{"formula": "MgY2GeO6", "sg": "P4/mmm", "xc": "DFT (PBEsol)", "average volume per atom [Å3/atom]": 11}
{"formula": "ScZn4", "sg": "I4/mmm", "xc": "DFT (LDA)", "average volume per atom [Å3/atom]": 15}